iron aluminum titanium oxide (FeAlTiO₅) (Cmc2₁) | r2SCAN+U, Reuss's bound at 300 K | Reuss bulk modulus at 300 K by r2SCAN+U 193.4 GPa
titanium ruthenium oxide (Ti₂RuO₆) (P4₂/mnm) | DFT-r2SCAN | shear modulus 103 GPa | Young's modulus 270 GPa
strontium neodymium fluoride (Sr₃NdF₉) (P4mm) | DFT-r2SCAN (remark: 4f moments left out) | magnetic moment 0.00 μB/atom
SnAl₃GeSb₃ (R3m) | DFT-HSE06 | computed least direct gap 0.92 eV